Calculated properties

[BEEF-vdW] monoclinic LaGaOSeS (P21/m, No. 11): mean atomic volume = 20.1 Å³/atom
[PBEsol] tetragonal Rb2LiTeH (P4/mmm, No. 123): mean atomic volume = 29.0 Å³/atom
[r²SCAN] Ge2SiC (Pmm2), -1.5% biaxial strain in the (001) plane (remark: doubtful: the k-mesh, or the interpolation on it, may be too coarse): mean atomic volume = 15.6 Å³/atom
[PBEsol0] orthorhombic CaAuAs (Cmcm, No. 63): mean atomic volume = 21.7 Å³/atom